In3AlPSb3 (space group P3m1) by PET-MAD-S 1.6 (machine-learned potential) → ΔHf -0.2 eV per atom
LiSrP (space group P6₃/mmc) by PBEsol → ΔHf -1.0 eV per atom